With PET-OMAD-S (machine-learned potential), we obtain for La4As2TeS [#74] a formation enthalpy of -1.61 eV per atom.
With r²SCAN, we obtain for Rb2P2MnS6 [#14] a formation enthalpy of -0.97 eV per atom.
Calculations on MgCd3HgSeTe4 [Cm] with HSE06 yield a formation enthalpy of -0.64 eV per atom.
With SevenNet-0 (machine-learned potential), we obtain for LiSO3F [#12] (remark: doubtful: it includes the strain energy of another functional's geometry) a formation enthalpy of -1.80 eV per atom.
With vdW-DF-cx, we obtain for ScHfTe4 [#10] (remark: doubtful: it includes the strain energy of another functional's geometry) a formation enthalpy of -0.92 eV per atom.
Calculations on InAlGa2As2Sb2 [#8] with PET-OMat-S (machine-learned potential) yield a formation enthalpy of -0.20 eV per atom.
With r2SCAN+SOC, we obtain for V5Se4 [#87] (remark: doubtful: it includes the strain energy of another functional's geometry) a formation enthalpy of -0.73 eV per atom.
With PET-OMAD-S (machine-learned potential), we obtain for Ti2TaBi [#123] a formation enthalpy of -0.11 eV per atom.